At the LDA level, Nb3Ru4In [R-3m, #166] (+1.5% (0001) biaxial strain, out-of-plane dimension fixed) shows a density of states within about 0.2 eV of the Fermi level of 1.146 states/eV per atom.

At the r²SCAN level, Pb3Cd2S3Te2 [R3m] (-1.5% uniaxial strain along [1-100]) shows a volume of 27 Å³ per atom.

According to GGA-PBEsol, copper metavanadate [P-1, #2] (ε_[001] = +2%, uniaxial) (remark: doubtful) has a mean electron effective mass of 3.01 electron masses.

At the SevenNet-l3i5 (machine-learned potential) level, Li3TeS3F [R3m, #160] shows a bulk modulus of 18 GPa.

At the r²SCAN level, Sr2MgHg3 [Cm] (on the lattice of Sr2MgIn3) shows a density of states within about 0.2 eV of the Fermi level of 0.716 states/eV per atom.

According to PET-OMat-S+D3(BJ) (machine-learned potential), C8H5ClAs4 [P-1, #2] (remark: doubtful: it relaxed to a cell whose proportions differ from the given one's by over 8%; without LO-TO splitting) has a highest zone-center phonon frequency of 3098 cm⁻¹.

According to PBEsol+DMFT, CoIrPt4Al8 [C2/m] has a largest lasting moment of a d shell in the paramagnet of 0.077 μB, a largest instantaneous moment of a d shell of 1.356 μB and a mass enhancement of the quasiparticles of 1.085.

According to GGA-PBEsol, Ti2Ag2CoCuAl2 [P-4m2, #115] (same cell size and shape as Ti2Rh2CoCuAl2) has a mean distance to the nearest neighbour of 2.573 Å and a mean distance from the Ag site to its 8 nearest neighbours of 2.588 Å.